Simulation summary

Crystal & Symmetry & Case & Method & Remark & Result \\
\hline
the reactant complex of the gas-phase abstraction Co(Me-amd)2 + H → Co(CH3NC(CH3)NCH2)(Me-amd) + H2 & - & triplet; Me-amd: N,N'-dimethylacetamidinate & ωB97M-V//ωB97X-D3(BJ) & not checked against measurements & enthalpy at 298 K relative to the separated reactants -93.4 kJ/mol \\
hydroxylated monoclinic HfO$_2$($\bar{1}$11) with terminal and bridging OH densities of 2.3 and 2.3 nm⁻² respectively & - & band of the bend of OH bonded to Hf and In (the lower in wavenumber of 2 such; one mode per cell) at the reacting site after the step O-H* + InMe3 → O-InMe2* + CH4, in-plane cell area of 1.3 nm² & r2SCAN+rVV10 & noisy force constants; the product may have lower forms & share of the named motion in the band 75 % \\
substitutional F at the O site in a-InGaZnO with In:Ga:Zn = 1:3:6 & - & O site, pre-defect nearest-neighbor distances 1.92 Å (Zn), 1.97 Å (Zn), 2.03 Å (Ga), 2.23 Å (In) & DD-PBE0 & a learned potential made the glass; not checked against measurements; one site in one model; a lower form of another sort isn't counted & Fermi level, counted upwards from the conduction band minimum, at which the ion takes two electrons and parts into a neutral O vacancy and a distant ion (charge +1) -0.01 eV \\
amorphous oxide of Ga and Zn in the atomic ratio 1:2 & - & Ga atom (bonded to 4 O; 2.63 Å from the defect) at an O vacancy holding two H (charge +2; as one H on metal and a hydroxyl; the missing O was bonded to 1 Ga and 3 Zn; nearest metals Ga at 1.7 Å, Zn at 2.1 Å, Zn at 2.3 Å, Zn at 2.9 Å and Ga at 3.4 Å) & r2SCAN & not checked against measurements; a learned potential made the glass; without the cell's charged background, about 0.2 eV higher per unit of positive charge; with the core hole its sign may differ & initial-state Ga 1s binding-energy shift (relative to its element's mean in the defect-free film) 0.26 eV; initial-state Ga 1s binding-energy shift (relative to the same atom without the defect) 0.27 eV \\
rearranged bare monoclinic ZrO$_2$(001) after adsorption of 8.4 HCl/nm² & - & reaction HCl(g) → HCl(surface, split or whole), surface area of 1.07 nm² per cell & r2SCAN+rVV10 & not checked against measurements; a rebuilt layer, which a real surface needn't reach & mean reaction energy (from zero up to this coverage) -1.48 eV; mean reaction energy (from 5.6 per nm² up to this coverage) -0.92 eV \\
the gas-phase ion-pair formation e⁻ + B(CH2Ph)Cl2 → BCl2⁻ + CH2Ph⁺ + e⁻ & - & - & CCSD(T)//ωB97X-D3(BJ) & not checked against measurements & thermochemical threshold energy at 0 K 9.75 eV \\
CH$_2$ on ethylbenzene-modified Ru(0001) (1.3 ethylbenzene molecules nm⁻²) & - & 1.59 nm² cell, PhEt: ethylbenzene & r2SCAN+rVV10//rev-vdW-DF2 & the same calculation in rev-vdW-DF2 missed its lab check on clean surfaces; the clean surface's cell may differ in width & change in adsorption energy from the clean surface (positive if weaker) 0.05 eV \\
a 6-atom Au cluster on bare InP(110) & - & lowest form found, unreacted with the surface & HSE06+D3(BJ)//r2SCAN+rVV10 & the same calculation in r2SCAN+rVV10 missed its lab check; rests on an intact structure that is metastable against reacting with the surface; the flat form isn't level & binding energy per atom against isolated adatoms (positive if bound) 0.65 eV; binding energy per atom against free atoms (positive if bound) 3.01 eV; energy to split into adsorbed clusters of 4 and 2 atoms 0.25 eV \\
Ge(100)-(2×1):H with H–Ge–Ge–H dimers & - & surface Ge atom (bonded to 3 Ge, and to Ga of the adsorbate; 0.1 Å above the adsorbate-free surface's top heavy atom) beside the adsorbed product of the step Ge-H* + GaMe3 → Ge-GaMe2* + CH4, adsorbed at a surface density of 0.78 × 10¹⁴ per cm² & r2SCAN+rVV10 & the product may have lower forms & shortest bond length Ge-Ge 2.46 Å; longest bond length Ge-Ge 2.52 Å; bond length Ge-Ga (to the adsorbate) 2.45 Å \\
amorphous oxide of In and Ga in the atomic ratio 3:1 & - & O atom (neighbours Ga at 1.89 Å (which has 4 O), Ga at 1.97 Å (4 O), In at 2.23 Å (6 O), In at 2.43 Å (5 O); 3.97 Å from the defect) at an O vacancy (charge +2; the missing O was bonded to 2 In and 2 Ga; nearest metals Ga at 2.0 Å, Ga at 2.1 Å, In at 2.6 Å, In at 2.7 Å and In at 3.6 Å), broadened by 1 eV, energy scale aligned to the experimental peak of ZnO & LAK with a full core hole on r2SCAN geometries & such values missed their lab check; a learned potential made the glass & onset of the O K-edge absorption (where the cross-section reaches 0.25 Mb) 532.54 eV; centroid of the O K-edge absorption (over 528 to 548 eV) 538.29 eV; peak energy of the O K-edge absorption (1st of 2 peaks) 534.5 eV; peak energy of the O K-edge absorption (2nd of 2 peaks) 539.2 eV \\
GaN & F$\bar{4}$3m, no. 216 & (111)[11$\bar{2}$] shear loading, all other σ$_{ij}$ = 0 & HSE06 on r2SCAN geometries & on a coarse k-mesh that may miss the band edges & band gap (at r2SCAN's highest stress) 1.93 eV \\
amorphous In-Ga-Zn oxide (In:Ga:Zn = 3:2:1) & - & O atom (bonded to 2 In and 1 Ga; 2.99 Å from the defect) at an O vacancy holding one H (charge -1; as H on metal; the missing O was bonded to 2 In, 1 Ga and 1 Zn; nearest metals Zn at 1.8 Å, Ga at 2.0 Å, In at 2.2 Å, In at 2.6 Å and In at 3.3 Å) & r2SCAN & such values missed their lab check; a learned potential made the glass; it may ionize in a larger cell; metals trap two of the electrons, and in HSE06 such forms are almost never as stable as charge +1; includes a lasting rearrangement of the glass & quadrupole coupling C_Q of ¹⁷O 4.78 MHz; field-gradient asymmetry η 0.70 \\
rutile TiO$_2$ & P4$_2$/mnm, no. 136 & Ti-site Cu, spin-polarized, total moment 3 μB at charge state 0 and 2 μB at charge state -1 & DD-r2SCAN & the same atoms are lower as another defect; depends on the cell's size & mass-weighted displacement ΔQ between the charge states (0/-1) 3.20 amu^½ Å; largest displacement of an atom between the charge states (0/-1) 0.23 Å \\
the reaction Al(CH3)2Cl* → Al(CH3)Cl* + CH3* on Al-terminated γ-TiAl(110) precovered with 8.8 CH3 per nm² & - & 1.37 nm² cell & optB88-vdW//rev-vdW-DF2 & the same calculation in rev-vdW-DF2 missed its lab check on clean surfaces' barriers; the layer has a lower arrangement that the search missed; the barrier may be too high, as the path starts above the reactants' lowest state; the saddle has no imaginary mode on a rigid slab; the surface itself rearranges; counts from the reactant's rearranged layer; the top may be too high, as its layer is in a higher form than the reactant's; the search may have missed a lower arrangement of the layer; may include a further rebuilding of the surface; the layer is metastable; DFT didn't follow the whole path; it binds differently on the clean surface & energy of the transition state less that on the clean surface, both relative to the gas 1.39 eV \\
amorphous oxide of In and Ga in the atomic ratio 1:5 & - & Ga atom (bonded to 4 O and 1 H; to 4 O without the defect; 1.79 Å from the defect) at an O vacancy holding one H (charge -1; as H on metal; the missing O was bonded to 3 Ga; nearest metals Ga at 1.8 Å, Ga at 1.8 Å, Ga at 2.6 Å, Ga at 3.4 Å and Ga at 3.5 Å) & HSE06 on r2SCAN geometries & such values missed their lab check; a learned potential made the glass; metals trap two of the electrons, and in HSE06 such forms are almost never as stable as charge +1; includes a lasting rearrangement of the glass & quadrupole coupling C_Q of ⁷¹Ga 24.4 MHz \\
5-atom Pt cluster on β-Si$_3$N$_4$(10$\bar{1}$0) with 4.5 NH$_2$ and 4.5 NH per nm² & - & lowest in energy among the heaped or upright isomers & r2SCAN+rVV10 & an atom lies within the surface & shortest Pt-Pt distance within the cluster 2.45 Å; shortest distance to a surface N atom 2.08 Å; net Bader charge on the cluster -0.62 e; net Hirshfeld spin moment on the cluster 0.0 μB; adhesion energy against the free cluster frozen in this shape (positive if bound) 6.77 eV \\